{"formula": "In4TeSeS2", "sg": "Pm", "xc": "PBEsol", "ΔH_f [eV per atom]": -0.42}
{"formula": "LiAuSb", "sg": "P4222", "xc": "PBEsol", "ΔH_f [eV per atom]": -0.21}
{"formula": "SnO2", "sg": "I4/m", "xc": "r2SCAN", "remark": "doubtful: it includes the strain energy of another functional's geometry", "ΔH_f [eV per atom]": -1.56, "measured": "SnO2 (tetragonal, P42/mnm): formation enthalpy -577.63 kJ/mol (298 K)"}
{"formula": "TiWCN", "sg": "R3m", "xc": "WC", "ΔH_f [eV per atom]": -0.93}
{"formula": "NbCr3Ni2C", "sg": "Fd-3m", "xc": "PBE", "ΔH_f [eV per atom]": 0.04}
{"formula": "ordered W0.5Mo0.5S2", "sg": "P-6m2", "xc": "optB88-vdW", "ΔH_f [eV per atom]": -1.18}
{"formula": "In4Ga4P3As5", "sg": "P3m1", "xc": "MACE-MPA-0 (machine-learned potential)", "ΔH_f [eV per atom]": -0.27}
{"formula": "HfZr2O6", "sg": "P-3m1", "xc": "PBE", "remark": "doubtful: it includes the strain energy of another functional's geometry", "ΔH_f [eV per atom]": -3.42}